compound; system; theory; remark; total cross section for ionization by electron impact at 100 eV [Å²]; total cross section for ionization by electron impact at 200 eV [Å²]; total cross section for ionization by electron impact at 500 eV [Å²]; total cross section for ionization by electron impact at 1000 eV [Å²]
gaseous InF; name: indium monofluoride; binary-encounter-Bethe (BEB) theory on G0W0 levels//ωB97X-D3(BJ); not checked against measurements; 5.59; 4.95; 3.24; 2.06
gaseous SiH3(nPr); name: propylsilane; binary-encounter-Bethe (BEB) theory on G0W0 levels//ωB97X-D3(BJ); not checked against measurements; 12.8; 9.84; 5.62; 3.37
gaseous ZnMe(O2CH); name: (formato)(methyl)zinc; binary-encounter-Bethe (BEB) theory on G0W0 levels//ωB97X-D3(BJ); not checked against measurements; 10.8; 9.53; 6.23; 3.99
gaseous Ti(CH2tBu)Cl3; name: trichloro(neopentyl)titanium; binary-encounter-Bethe (BEB) theory on G0W0 levels//ωB97X-D3(BJ); not checked against measurements; 27.1; 21.2; 12.3; 7.44
gaseous SeF3; name: selenium trifluoride; binary-encounter-Bethe (BEB) theory on G0W0 levels//ωB97X-D3(BJ); not checked against measurements; 6.98; 6.25; 4.05; 2.56
gaseous MoH6; name: molybdenum hexahydride; binary-encounter-Bethe (BEB) theory on G0W0 levels//ωB97X-D3(BJ); not checked against measurements; 8.42; 6.48; 3.73; 2.24
gaseous C2HF; name: fluoroacetylene; binary-encounter-Bethe (BEB) theory on G0W0 levels//ωB97X-D3(BJ); not checked against measurements; 5.03; 4.24; 2.62; 1.63
gaseous NbF5(NHMe2); name: (dimethylamine)pentafluoroniobium; binary-encounter-Bethe (BEB) theory on G0W0 levels//ωB97X-D3(BJ); not checked against measurements; 17.7; 15.6; 9.94; 6.24
gaseous MoF4Cl; name: chlorotetrafluoromolybdenum; binary-encounter-Bethe (BEB) theory on G0W0 levels//ωB97X-D3(BJ); not checked against measurements; 11.8; 10.5; 6.74; 4.24
gaseous TaFCl4; name: tetrachlorofluorotantalum; binary-encounter-Bethe (BEB) theory on G0W0 levels//ωB97X-D3(BJ); not checked against measurements; 17.6; 14.1; 8.27; 5.01
gaseous SbO2Cl; name: chlorodioxoantimony; binary-encounter-Bethe (BEB) theory on G0W0 levels//ωB97X-D3(BJ); not checked against measurements; 9.91; 8.04; 4.79; 2.92
gaseous Si(iPr)Cl3; name: trichloro(isopropyl)silane; binary-encounter-Bethe (BEB) theory on G0W0 levels//ωB97X-D3(BJ); not checked against measurements; 20.6; 15.9; 9.13; 5.47
gaseous MoO2Cl2(SMe2); name: dichloro(dimethyl sulfide)dioxomolybdenum; binary-encounter-Bethe (BEB) theory on G0W0 levels//ωB97X-D3(BJ); not checked against measurements; 23.5; 18.7; 11.0; 6.70
gaseous SiF2ClBr; name: bromochlorodifluorosilane; binary-encounter-Bethe (BEB) theory on G0W0 levels//ωB97X-D3(BJ); not checked against measurements; 11.1; 9.06; 5.46; 3.35
gaseous AlH3(OMe2); name: (dimethyl ether)trihydridoaluminium; binary-encounter-Bethe (BEB) theory on G0W0 levels//ωB97X-D3(BJ); not checked against measurements; 11.5; 8.97; 5.20; 3.14